At the r²SCAN level, HfMn2Al5 (No. 139) (elements: metals) shows an energy of the cheapest swap of two unlike atoms of 1.14 eV.
According to r2SCAN+rVV10, BaIn2Te2Se2 (No. 62) (elements: metals) has an energy of the cheapest swap of two unlike atoms of 1.55 eV.
At the r²SCAN level, SrIrAl4 (No. 51) (elements: metals) shows an energy of the cheapest swap of two unlike atoms of 2.24 eV.
According to r2SCAN+rVV10, TiTe4 (P4/mcc) has an energy of the cheapest swap of two unlike atoms of 3.58 eV.
According to r²SCAN, KZnAs (No. 194) (elements: metals) has an energy of the cheapest swap of two unlike atoms of 2.71 eV.
According to r²SCAN, Sc2Rh3Al9 (C2/c) (elements: metals) has an energy of the cheapest swap of two unlike atoms of 2.01 eV.
At the r²SCAN level, RuGe2 (No. 12) shows an energy of the cheapest swap of two unlike atoms of 3.34 eV.
At the r²SCAN level, B20 RuGe (elements: metals) shows an energy of the cheapest swap of two unlike atoms of 2.64 eV.